Simulation summary

Within r²SCAN+rVV10, MoO2Cl2 adsorbed on bare anatase TiO2(101) (coverage 0.86 per nm², intact) (remark: partly dissociated, with a bond stretched by over 18%) is found to have a deformation energy of the surface of 1.67 eV, a deformation energy of the adsorbate of 2.22 eV, an interaction energy of the deformed adsorbate and surface of -5.58 eV, a nonlocal dispersion term of the adsorption energy of -0.45 eV, a zero-point energy change on adsorption of 0.03 eV and a highest harmonic wavenumber of the adsorbate of 1033 cm-1.
the aqueous cleavage of the Si-O bond of Si(OH)2-O in the ring Si(OH)2O(SiH2O)4 (a cluster model of SiO2) by HF2⁻ (microsolvated by 3 extra waters, 1 mol/L etchant, associative route) was studied in LC-ωPBE-D3(BJ)/SMD//B3LYP-D4 (remark: this method missed its lab check; the change with temperature is unreliable), where its log10 of the Eyring rate per bond in s⁻¹ (80 °C, 1 mol/L of etchant) equals 3.2.